Calculated properties

Crystal & System & Method & Remark & Interatomic distance from Zr averaged over its first nearest neighbors (1NN) [Å] & Smallest interatomic separation between Zr and its nearest neighbors (NN) [Å] & Longest Zr nearest-neighbor bond length [Å] & Zr off-center displacement [Å] & Average distance from the original host atom to its nearest neighbors before substitution [Å] \\
\hline
ZnO (P63mc) at a doping level of 2.6×10²¹ cm⁻³ (6.25% substitution of Zn by Zr) & periodic doping, neutral charge state, lattice vectors held at pristine r2SCAN values, 3m symmetry at the dopant & r2SCAN & not checked against measurements & 1.985 & 1.983 & 1.985 & 0.16 & 1.973 \\
SnO$_2$:Zr (P42/mnm, 3.12% of Sn sites, [Zr] = 8.6×10²⁰ cm⁻³) & periodic array of neutral dopants, at the undoped r2SCAN lattice, site symmetry mmm & r2SCAN & not checked against measurements & 2.091 & 2.086 & 2.094 & 0.00 & 2.064 \\
zirconium-doped R3m InGaZnO$_4$ with a dopant concentration of 1.4×10²¹ cm⁻³ (11.1% of the zinc sites) & crystal with Ga and Zn in separate layers, periodic array of neutral dopants, at the undoped r2SCAN lattice, site symmetry m & r2SCAN & not checked against measurements; the cell's shape limits the site symmetry & 1.989 & 1.986 & 1.991 & 0.03 & 1.987 \\
SnO$_2$:Zr (P42/mnm, 2.08% of Sn sites, [Zr] = 5.7×10²⁰ cm⁻³) & periodic array of neutral dopants, at the undoped r2SCAN lattice, site symmetry mmm & r2SCAN & not checked against measurements & 2.092 & 2.087 & 2.095 & 0.00 & 2.064 \\